hydroxylated m-HfO2(-111) slab with 2.3 singly coordinated and 2.3 bridge-bonded OH groups per nm² of surface, surface O atom (bonded to 2 Hf, and to Ga of the adsorbate; 0.7 Å below the adsorbate-free surface's top heavy atom) beside the adsorbed product of the step O-H* + GaEt3 → O-GaEt2* + C2H6, surface coverage 0.76 nm⁻² | r2SCAN ΔSCF on r2SCAN+rVV10 geometries (remark: its lab check passed, but had no case like this; the product may have lower forms) | O 1s binding energy (referenced to the vacuum level of the adsorbate-free surface, calibrated to one measured line): 535.01 eV | O 1s relative binding energy (substrate line set to zero): -0.20 eV | initial-state contribution to the O 1s core-level shift relative to the substrate peak: -0.37 eV | O 1s XPS shift due to final-state effects, measured from the substrate's own peak: 0.17 eV